DFT results

Crystal  Space group  Case  Method  Remark  Result
W2N  I4_1/amd  randomly distributed Al_W substitutional defects, concentration 5% on the tungsten sublattice, 3.1 per 100 sites overall  DFT-PBEsol  -  d_min(Al–Al) 2.79 Å; shortest Al–N distance 1.96 Å; shortest Al–W distance 2.64 Å; d_min(N–N) 2.76 Å; shortest N–W distance 2.05 Å; d_min(W–W) 2.61 Å
amorphous In-Ga-Zn oxide (In:Ga:Zn = 2:2:1)  -  O atom (neighbours Zn at 2.04 Å (which has 4 O), In at 2.06 Å (5 O), In at 2.25 Å (5 O), Zn at 2.27 Å (4 O); 2.63 Å from the defect) at interstitial H (charge -1; as H on metal; nearest metals Ga at 1.7 Å, Zn at 1.7 Å, In at 3.0 Å, Ga at 3.0 Å and In at 3.2 Å)  HSE06 ΔSCF on r²SCAN geometries  not checked against measurements; a learned potential made the glass; usually not the lowest form at this charge; includes a lasting rearrangement of the glass; without the cell's charged background, about 0.2 eV higher per unit of positive charge  O 1s chemical shift in binding energy, referenced to the average of all O sites in the defect-free film -0.29 eV